a-InGaZnO<sub>4</sub> (cooling rate 270 K/ps), O atom (bonded to 1 In and 2 Ga; 3.02 Å from the defect) at interstitial H (charge -1; as H on metal; nearest metals Ga at 1.6 Å, Zn at 2.5 Å, Zn at 2.8 Å, Ga at 3.1 Å and Ga at 3.2 Å) by r2SCAN meta-GGA (remark: not checked against measurements; a learned potential made the glass; usually not the lowest form at this charge; without the cell's charged background, about 0.2 eV higher per unit of positive charge; with the core hole its sign may differ) -> initial-state contribution to the O 1s binding energy shift from the average over O atoms in the defect-free film -0.34 eV, change in the atom's initial-state O 1s binding energy on introducing the defect 0.02 eV